{"formula": "amorphous Si0.47B0.29Al0.16Ge0.08Ox", "xc": "r2SCAN", "remark": "a learned potential made the glass", "static dielectric constant": 4.252}
{"formula": "amorphous InGaZnO4", "case": "Li on Zn's site, mean over sites", "xc": "HSE06", "remark": "this method missed its lab check; a learned potential made the glass; only 1 of 6 sites gave a value", "unrelaxed charge transition level from E_VBM, -1 → 0 in the -1 geometry [eV]": -0.19, "Ec − E_vert(-1→0) [eV]": 2.69}